First-principles data

| Formula | Space group | Method | Mean electron mass [m_e] |
|---|---|---|---|
| calcium magnesium fluoride Ca<sub>4</sub>MgF<sub>10</sub> | I4/m | r2SCAN | 0.58 |